Simulation summary

DFT-HSE06 predicts that BaPt3O6 (space group Cmmm) has a calculated band gap of 0.73 eV.
DFT-r2SCAN predicts that CsPd2As2 (space group Cmcm) has a calculated band gap of 0.00 eV.
DD-RSH-CAM with spin-orbit coupling predicts that ZnInGaSnAs$_{2}$P$_{2}$ (space group P1, No. 1) has a calculated band gap of 1.32 eV.
DFT-HSE06 gives Na$_{7}$Ti$_{12}$O$_{28}$ (space group Pm, No. 6) a calculated band gap of 2.73 eV.
DFT-HSE06 predicts that BeGa$_{2}$SiN$_{4}$ (space group Pc, No. 7) has a calculated band gap of 5.11 eV.
DFT-r2SCAN predicts that Ta$_{2}$WO$_{3}$ (space group P4/mmm, No. 123) has a calculated band gap of 0.00 eV.
DFT-HSE06 gives BSF (space group P3c1) a calculated band gap of 4.97 eV.
DFT-HSE06 predicts that FeSi$_{16}$C$_{15}$ (space group Cm, No. 8) has a calculated band gap of 2.96 eV.